First-principles data

r²SCAN+rVV10 predicts that a C atom (in C4H12N2Si; bonded to 3 H and N; one of 4 alike) of reacted SiH2(NMe2)2 (split into C4H12N2Si (on Al and Ru) and 2 × H (on Ru)) on RuAl(110) (clean surface) (surface coverage 1.00 nm⁻²) (remark: other products may be lower) has a length of the shortest carbon–hydrogen bond of 1.09 angstrom, a largest bonded C–H distance of 1.10 angstrom, a C–N bond length of 1.46 angstrom and a vertical distance above the highest heavy atom of the adsorbate-free surface of 4.0 angstrom.
HSE06+D3(BJ)//r²SCAN+rVV10 gives a 2-atom Mo cluster on Si(100)-(2×1), with one F on each dimer atom (lowest form found, including any reaction with the surface) (remark: the same calculation in r2SCAN+rVV10 missed its lab check; an atom lies within the surface; it reacts with the surface, and a lower structure may well be missing) an E$_{bind}$ per atom, free-atom reference (positive = stable) of 3.48 eV.
RPBE//rev-vdW-DF2 gives the reaction Ir(Me-amd)(CO)2* → Ir(Me-amd)(CO)* + CO* on Al/Ir-terminated IrAl(110) (Me-amd: N,N'-dimethylacetamidinate) (remark: this method puts whole depositions too far uphill) a reaction energy with each species adsorbed separately of -0.84 eV.
r²SCAN+rVV10 predicts that a shorted MIM structure with TaN(001) plates and a (001)-oriented Pca2_1 HfO$_{2}$ insulator (thickness: 8 cation planes, electrodes: TaN (B1) strained to the film, model: abrupt single-domain, P reference: cubic fluorite) (remark: not checked against measurements; the electrode is strained by up to 6.4%; an electrode reconstructed) has a zero-field OOP polarization of the mid-film geometry (ref. cubic fluorite) of 47.9 μC/cm², a dielectric displacement at the film centre of 46.1 μC/cm² and an out-of-plane lattice strain in the center of the film relative to bulk under the same in-plane strain of 0.2 %.
r²SCAN+rVV10 gives wurtzite ZnO with Mg on 66.7% of the cation sites ((0001) film at -1% biaxial strain, one quasi-random Mg32Zn16O48 cell) a cell volume normalised by the number of cation sites of 23.25 Å³, a c/a lattice parameter ratio of 1.601, an average internal parameter u of 0.3824 and an average in-plane stress (positive = tensile, negative = compressive) of -2.0 GPa.
r²SCAN+rVV10 gives a Si atom (in Cl4Si2; bonded to 2 Cl and Si, and to O of the surface; one of 2 alike) of reacted Si2Cl6 (split into Cl4Si2 (on Hf and O) and 2 × Cl (on Hf)) on clean ($\bar{1}$11)-oriented monoclinic HfO$_{2}$ surface (surface coverage 0.76 nm⁻²) (remark: other products may be lower) a length of the shortest silicon–chlorine bond of 2.02 angstrom, a largest bonded Si–Cl distance of 2.05 angstrom, a Si–Si bond length of 2.34 angstrom, an adsorbate–substrate bond distance d(Si–O) of 1.61 angstrom and a vertical distance above the highest heavy atom of the adsorbate-free surface of 1.7 angstrom.
PBEsol on HSE06 geometries gives a Si–O defect pair ($\mathrm{Si_{N}}$–$\mathrm{O_{i}}$) in beta-Si$_{3}$N$_{4}$ (P6$_{3}$/m) (charge 0, spin 1/2, on the N site with 3 Si at a mean 1.74 Å, about C1 symmetry, nucleus: Si with 3 N at 1.75 to 1.78 Å and 1 Si at 2.27 Å, 2.27 Å from the atom with the most spin) (remark: this charge is never the stable one) a N↑ − N↓ in the atom's Voronoi cell of 0.009 electrons.
r²SCAN+rVV10//rev-vdW-DF2 gives the reaction Al(EtCp)* → Al* + (EtCp)* on Al/Co-terminated CoAl(110) (remark: this method puts whole depositions too far uphill; the slab's lower magnetic state isn't used) a reaction energy with each species adsorbed separately of 0.45 eV.
RPBE on PBEsol geometries predicts that osmium replacing iridium at the 60-degree (1/2)⟨110⟩ dislocation in Ir (Fm$\bar{3}$m) (b = 1/2⟨110⟩, ξ ∥ ⟨110⟩, (111) glide plane, defect repeated periodically every 8.1 Å along the line) (remark: the same calculation in r2SCAN missed its lab check in other metals) has a binding energy to the dislocation (positive = attractive) of 0.04 eV.
PBEsol (partly with r²SCAN force constants) + T-matrix and Boltzmann transport gives B-site Cr ($\mathrm{Cr_{B}}$) in BN (F$\bar{4}$3m) (defect density 1e20 cm-3, +1 charge state, 2 unpaired spins, electron-phonon scattering not included) (remark: the same calculation in r2SCAN missed its lab check on dopants that give free carriers; the defect's scattering is probably a little low; leaves out scattering by the defect's spin or reorientation; from a small supercell, whose images affect the defect strongly) an average phonon-defect scattering rate at 3 THz of 0.72 ns⁻¹, an average phonon-defect scattering rate at 4 THz of 3.6 ns⁻¹, an average phonon-defect scattering rate at 6 THz of 210 ns⁻¹, an average phonon-defect scattering rate at 8 THz of 200 ns⁻¹, an average phonon-defect scattering rate at 12 THz of 75 ns⁻¹ and an average phonon-defect scattering rate at 16 THz of 100 ns⁻¹.
r²SCAN+rVV10 predicts that the etch step (*O)Si(OH)3 + H2O(g) + H2O(g) → *OH + H2O(g) + Si(OH)4(g) (H2O breaking the last Si-O back bond, with a second H2O as the proton's relay; once the site has reacted with 2 H2O) on OH-functionalized amorphous SiO$_{2}$ at 4.1 OH/nm² (Si center with Si-O distances of 1.61, 1.61, 1.63 and 1.65 Å before reaction, 1.63 Å bond cleaved, 1.45 nm² simulation cell) (remark: one patch of a glass that a learned potential made; one site of one small amorphous model; the surface is metastable, as it has a lower form; charges from the smooth valence density) has a transition-state Bader charge q of the reacting silicon atom of 3.22 e.
CCSD(T)//ωB97X-D3(BJ) gives the gas-phase dissociative ionization e⁻ + Si(SiMe3)F2 → SiF2⁺ + SiMe3 + 2 e⁻ (remark: not checked against measurements) a thermochemical threshold at 0 K of 12.12 eV.
rev-vdW-DF2//r²SCAN+rVV10 predicts that the reaction N-H* + MoO2Br2 → N-MoO2Br* + HBr on AlN(0001), with NH2 on three in four of the top Al atoms and NH3 on the rest (1.00 nm² cell) (remark: not checked against measurements; the polar slab has an unscreened field) has an overall reaction energy, separated reactants to separated products of 0.35 eV.
r²SCAN-D4//ωB97X-D3(BJ) predicts that gaseous WBr3⁺ (triplet, cation of: tungsten tribromide) (remark: the singlet is spin-contaminated, so the true gap may differ much; a ground state's spin is unsure) has an E(singlet) − E(triplet) of 0.07 eV.
DFT-r2SCAN gives P at the Rh(111)/TaN(0001) coincidence interface with N-terminated WC-type TaN (1 solute per 1.00 nm², 16:13 surface unit cell match, twist angle 13.9°, TaN strain 1.5% and 1.5%) (remark: this method missed its lab check; an idealized interface, with no sites tried inside the TaN; the host has moments that may be an artifact; the fracture surfaces are metastable) a solute-induced change in the work of separation per solute atom in the Rice-Wang model, solute on the Rh side after fracture (negative = embrittling) of -0.96 eV and a segregation-induced change in ideal work of fracture per unit area, solute ending up on the Rh fracture surface of -0.15 J/m².
r²SCAN+rVV10 on rev-vdW-DF2 geometries predicts that an ordered monolayer of the carboxylic acid C13H26O2 (R-COOH → RCOO* + ½ H2, R = dodecyl) on pristine (110) facet of Ta (coverage 4.35 molecules nm⁻², 1 per surface cell) (remark: this kind of calculation missed its lab check; such changes were mostly too negative; a carboxylate has bent over, and binds through its carbon too) has a coating-induced work function change of -1.83 eV.
RPBE//rev-vdW-DF2 predicts that surface-bound Al(N(CH$_{3}$)$_{2}$)3 on Al$_{3}$Ti(110) with aluminum termination (remark: the same calculation in rev-vdW-DF2 missed its lab check on binding energies) has a G$_{ads}$ (harmonic), 10 Pa, 200 °C of 0.64 eV, a G$_{ads}$ (harmonic), 10 Pa, 300 °C of 0.96 eV and a G$_{ads}$ (harmonic), 10 Pa, 400 °C of 1.28 eV.
ωB97M-V//ωB97X-D3(BJ) gives gaseous GaH2(OtBu) (name: (tert-butoxo)dihydridogallium) an O 2p character of the vertically ionized orbital of 64 %, a C 2p character of the vertically ionized orbital of 22 %, a Ga 4p character of the vertically ionized orbital of 5 % and a √⟨r²⟩ of the orbital emptied upon vertical ionization of 1.5 angstrom.
rev-vdW-DF2//r²SCAN+rVV10 predicts that the reaction imidazole → C3H3N2* + H* (by C-H scission) on clean (111) surface of copper (slab cell with a surface area of 0.88 nm²) (remark: not checked against measurements) has an energy of the adsorbed products relative to the separated reactants of -0.58 eV.
r²SCAN ΔSCF on r²SCAN+rVV10 geometries predicts that a surface W atom (bonded to 10 W, and to F of the adsorbate; level with the adsorbate-free surface's top heavy atom; one of 4 alike) beside intact adsorbed MoF6 on bare W(110) (coverage 0.88 per nm²) (remark: its lab check passed, but had no case like this; partly dissociated, with a bond stretched by over 18%; at best metastable, as a reacted form is lower) has a W 4f7/2 binding energy (referenced to the Fermi level, calibrated to one measured line) of 31.44 eV, a W 4f7/2 binding energy shift relative to the substrate peak of 0.05 eV, a W 4f7/2 CLS in the initial-state approximation, relative to the substrate peak of 0.21 eV and a W 4f7/2 final-state shift vs. the substrate line of -0.16 eV.
rev-vdW-DF2 predicts that the reaction Al(CH3CH(CH2)CH3)2Cl* → Al(CH3CH(CH2)CH3)2* + Cl* on Al/Sc-terminated Al3Sc(111) (remark: this method puts whole depositions too far uphill) has a reaction energy with each species adsorbed separately of -0.08 eV.
LAK on r²SCAN geometries gives an In atom (bonded to 6 O; 3.31 Å from the defect) at an O vacancy (charge +2; the missing O was bonded to 2 In, 1 Ga and 1 Zn; nearest metals In at 2.3 Å, In at 2.3 Å, Zn at 2.5 Å, Ga at 2.9 Å and In at 3.3 Å) in a-In–Ga–Zn–O with cation ratio In:Ga:Zn = 5:1:3 (remark: such values missed their lab check, which had only other elements; a learned potential made the glass; the structure isn't a minimum in HSE06; includes a lasting rearrangement of the glass) a quadrupole coupling constant C_Q of ¹¹⁵In of -155 MHz.
ωB97M-V/SMD//B3LYP-D4 gives the third transition state in the aqueous cleavage of the Si-O bond of Si(OSiH3)(OH)2-OSiH3 (a cluster model of SiO2) by water (helped by H2SO4) (3 further explicit waters, etchant at 1 mol/L, its parts already together, associative path; at this point: Si-O breaks and H transfer) a Wiberg bond index of the Si–O bond to the leaving group of 0.20, an IAO charge on the central Si atom of 1.91 e and a partial charge on the leaving oxygen from intrinsic atomic orbital analysis of -0.87 e.
ωB97X-D3(BJ) predicts that the activated complex in the gas-phase addition reaction between WO$_{2}$Cl$_{2}$ and H$_{2}$ that gives WH(O)(OH)Cl$_{2}$ (on the singlet surface) has a length of the breaking H–H bond of 1.09 angstrom, a H-H Mayer bond order (breaking bond) of 0.34, a W···H separation in the nascent bond of 1.86 angstrom, a Mayer bond order of the forming W-H bond of 0.57, a H···O separation in the nascent bond of 1.25 angstrom and a Mayer bond order of the forming H-O bond of 0.37.